Simulation summary

Ga5Al3N6P2 (Cm), B_Al center (site 3 of 3), 1/6 substitution; DFT-r2SCAN; ΔE_sub 2.71 eV